Simulation summary

## InMnOSe in P4/nmm
DFT-r2SCAN results
atomic volume: 21 A^3/atom

## yttrium scandium gallium oxide (Y3ScGa4O12) in Pm
HSE06+BSE results
refractive index n at 589 nm with electron-hole interaction: 2.081